DFT results

NiAl (CsCl structure) Σ3 (112)[1-10] STGB containing Ni substituted for Al, areal solute density 1.24 atoms/nm² by DFT-r2SCAN (remark: not checked against measurements) -> segregation energy from the same sort of site in bulk NiAl (negative if bound) (most stable site) -0.44 eV